Calculated properties

LaPtIn5 (P4/mmm); r2SCAN meta-GGA; V/N 24.6 Å³/atom
orthorhombic Pt2MnMg (Cmmm, orthorhombic); r2SCAN meta-GGA; principal EFG component Vzz at the Mg site -0.61 ×10²¹ V/m²; EFG asymmetry (Mg) 0.50; Mg quadrupolar coupling magnitude 2.96 MHz; highest nuclear quadrupole resonance frequency of magnesium 0.850 MHz; principal EFG component Vzz at the Mn site -2.17 ×10²¹ V/m²; EFG asymmetry (Mn) 0.12
Y2Pd4InAl (P-3m1); r2SCAN meta-GGA; V/N 19.5 Å³/atom
orthorhombic Ag3PS4 (Pmn21, orthorhombic); r2SCAN meta-GGA; number of 4d electrons per silver atom in filled states 9.8; VBM-referenced center of mass of the occupied Ag 4d partial DOS -3.33 eV; number of 3p electrons per phosphorus atom in filled states 2.8; number of 3p electrons per sulfur atom in filled states 4.7; VBM-referenced center of mass of the occupied S 3p partial DOS -3.43 eV
Ta4GaAl (P4/mcc); r2SCAN meta-GGA; plasma frequency 3.65 eV; root-mean-square Fermi velocity 4.04 ×10⁵ m/s; electrical resistivity times electron MFP 15.3 ×10⁻¹⁶ Ω m²; lowest plasma frequency ωp 3.00 eV; plasma frequency along the direction where it is highest 4.69 eV; resistivity scaling figure of merit ρλ for the best axis 9.82 ×10⁻¹⁶ Ω m²
Sc3Rh2Si3 (Cmcm); r2SCAN meta-GGA (remark: metallic, and in good metals electrons carry most of the heat); ratio of bulk to shear moduli (K/G) 1.76; longitudinal wave speed cL 6.77 km s⁻¹; transverse speed of sound 3.85 km s⁻¹; Debye-averaged speed of sound 4.27 km s⁻¹; Debye temperature TD 498 K; theoretical minimum κL 1.2 W m-1 K-1
trigonal V3Na2O7 (P-3, trigonal); r2SCAN+U shifted to the HSE06 gap; direct absorption edge (α = 1 μm⁻¹) 3.82 eV; theoretical blueshift of the absorption onset from the bandgap 0.10 eV; direct absorption edge (α = 10 μm⁻¹) 4.45 eV; α_direct at λ = 589 nm 0.00 per μm; maximum theoretical PV efficiency for a 0.5-micrometer-thick absorber (direct absorption only) 0.2 %
tetragonal PtRb2Cl2F4 (I4/mmm, tetragonal); r2SCAN meta-GGA; r²SCAN energy gap without spin-orbit interaction 2.26 eV
monoclinic OsY2KO6 (P21/c, monoclinic); r2SCAN meta-GGA; number of 2p electrons per oxygen atom in filled states 4.9; VBM-referenced center of mass of the occupied O 2p partial DOS -3.38 eV
orthorhombic RaBF4Cl (Pmn21, orthorhombic); r2SCAN meta-GGA; principal EFG component Vzz at the Cl site 1.19 ×10²¹ V/m²; EFG asymmetry (Cl) 0.13; Cl quadrupolar coupling magnitude 2.36 MHz; highest nuclear quadrupole resonance frequency of chlorine 1.18 MHz
sillenite-type Bi12GeO20; r2SCAN meta-GGA; ratio of bulk to shear moduli (K/G) 1.88; longitudinal wave speed cL 3.42 km s⁻¹; transverse speed of sound 1.91 km s⁻¹; Debye-averaged speed of sound 2.12 km s⁻¹; Debye temperature TD 251 K; theoretical minimum κL 0.63 W m-1 K-1 [experimental value: longitudinal speed of sound = 3340 m/s (point group 23, single crystal)]
triclinic VCdF6 (P-1, triclinic); r2SCAN+U; opposite-spin valence band edge below the VBM 2.33 eV; E_CBM(opposite spin) − E_CBM 0.73 eV